First-principles data

Formula, Symmetry, System, Functional, Remark, Substitution energy [eV]
Heusler TiCo2Al, Fm-3m, "Mo substituting for Co, 1 in 16", MACE-MPA-0 (machine-learned potential), -, 1.71
MgNiN, P42/mmc, "Mn substituting for Mg, 1 in 8", PET-OMat-S (machine-learned potential), -, 1.08
ordered Pt2Ge0.2Si0.8, No. 2, "Sn on the Si site (site 2 of 2), 1/8 substitution", OFR2, doubtful: it includes the strain energy of another functional's geometry, 0.90
Ga2Al4N3P3, P3m1, "Te substituting for P (next to 4 Ga), 1 in 12", optPBE-vdW, doubtful: it includes the strain energy of another functional's geometry, 1.87
B1 ZnO, -, "Zr on the Zn site, 1/27 substitution", hybrid DFT (HSE06), doubtful: it includes the strain energy of another functional's geometry, -1.62
cubic perovskite SrFeO3, No. 221, "Al on the Fe site, 1/8 substitution", DFT (PBEsol), doubtful, -3.59
Fe5Co3, No. 166, "Zn on the Fe site (next to 5 Co and 3 Fe), 1/20 substitution", PET-OMat-S (machine-learned potential), -, 0.03
NaTePO5, P-1, "N substituting for O (site 5 of 5), 1 in 20", DFT (r2SCAN), -, 4.71
Mn2AlB2 MAB phase, No. 65, "Pd on the Al site, 1/5 substitution", PET-OMat-S (machine-learned potential), -, 0.82
SrTiSi2O7, No. 63, "Sn on the Si site, 1/8 substitution", r2SCAN+rVV10, doubtful: the cell isn't fully relaxed, 5.53
MgYAg6, C2/m, "Lu substituting for Y, 1 in 4", GAM, doubtful: it includes the strain energy of another functional's geometry, 0.10
Pt2Te3, No. 166, "Sb on the Pt site (next to 3 Pt and 3 Te), 1/16 substitution", r2SCAN+D3(BJ), -, 1.33